DFT results

crystal & symmetry & system & functional & remark & result \\
\hline
InBN$_2$ & R3m & under 1 GPa & PBEsol & - & volume 10 Å³ per atom \\
PtMoS$_4$ & - & nanosheet & BLYP & - & DOS near E$_F$ (about ±0.2 eV) 0.794 states/eV per atom \\
BaSrHf₂O₆ & P4/mmm & +1.2% shear, axes [110] and [001] & SCAN & doubtful & hole effective mass m$_h$* harmonically averaged over directions 1.267 m0 \\
NbMo & R-3m & - & PW91 & - & volume 18 Å³ per atom \\
ZnSnO$_2$ & Pm & - & PBE+D3(BJ) & - & B$_0$ 47 GPa \\
Ti$_2$CuAl & P4/mmm & - & BLYP & - & DOS near E$_F$ (about ±0.2 eV) 1.133 states/eV per atom; mean magnitude of the group velocity on the Fermi surface 2.978 10⁵ m/s \\
GeSb$_2$S$_4$ & - & nanosheet & HSE06 & doubtful: the step to a band edge, which was taken from another method's bands, may not hold here & E$_{vac}$ − E$_{VBM}$ 5.4 eV \\
PtNi$_3$Al$_4$ & R3 & under 6 GPa & CHGNet 0.3.0 (machine-learned potential) & - & volume 13 Å³ per atom \\